DFT results

[HSE06] S1 Sn1 Te1 (space group Cm) (remark: doubtful: it includes the strain energy of another functional's geometry): enthalpy of formation = -0.10 eV/atom
[HSE06+D3(BJ)] fluorite-type SnO2 (space group Fm-3m) (remark: doubtful: it includes the strain energy of another functional's geometry): enthalpy of formation = -1.57 eV/atom [measured: SnO2 (tetragonal, P42/mnm): formation enthalpy -577.6 kJ/mol (298.15 K)]
[PBEsol] Ge1 Pb1 V1 (space group P3112): enthalpy of formation = 0.27 eV/atom
[r2SCAN] C6 Hf5 V1 (space group C2/m): enthalpy of formation = -1.02 eV/atom
[r2SCAN] Cd2MnPN4 (space group Fmm2): enthalpy of formation = -0.22 eV/atom
[AM05] As2 Pd4 Sb2 Zr3 (space group I-42m) (remark: doubtful: it includes the strain energy of another functional's geometry): enthalpy of formation = -0.68 eV/atom
[PBEsol] Cr1 Ga1 Mg1 O4 (space group Imma) (remark: not the ground state): enthalpy of formation = -2.27 eV/atom
[PBEsol] Rh1 Y1 Zn4 (space group F-43m): enthalpy of formation = -0.48 eV/atom
[HSE06] Zr2Ti2Au (space group Cmmm): enthalpy of formation = -0.14 eV/atom
[MACE-MPA-0 (machine-learned potential)] Li1 Ni2 (space group Imma): enthalpy of formation = 0.02 eV/atom
[SCAN] As3 In1 Ti4 (space group P63/mmc) (remark: doubtful: it includes the strain energy of another functional's geometry): enthalpy of formation = -0.75 eV/atom
[optB88-vdW] C2H9N4O4P (space group Cc) (remark: doubtful: it includes the strain energy of another functional's geometry): enthalpy of formation = -0.84 eV/atom
[TM] Cd5 S1 Se5 Zn1 (space group P3m1) (remark: doubtful: it includes the strain energy of another functional's geometry): enthalpy of formation = -0.52 eV/atom
[OFR2] TaRh5 (space group Cmmm) (remark: doubtful: it includes the strain energy of another functional's geometry): enthalpy of formation = -0.39 eV/atom
[HSE06] Al1 Ga1 Hf6 P1 (space group P-6): enthalpy of formation = -0.67 eV/atom
[TM] Al3 Pt2 Ru4 Ti3 (space group P-3m1) (remark: doubtful: it includes the strain energy of another functional's geometry): enthalpy of formation = -0.88 eV/atom